Calculations on a free-standing (11-20) film of 10 cation layers cut from wurtzite (P63mc) ZnO (with 4 H2O taken up on each face per 29 Å² cell) with one-shot HSE06 on r2SCAN+rVV10 orbitals and geometries (remark: not checked against measurements) yield an energy relative to bulk wurtzite (P63mc) and isolated H2O at 0 K of -104.6 meV per cation.

With PBEsol on r2SCAN+rVV10 geometries, we obtain for a (11-20)-cut slab of B4 (wurtzite, P63mc) GaN with 10 cationic layers and vacuum on both sides (adsorbate density 4 H2O/29 Å² on each face) (remark: not checked against measurements) an energy relative to bulk wurtzite (P63mc) and isolated H2O at 0 K of -257.5 meV per cation.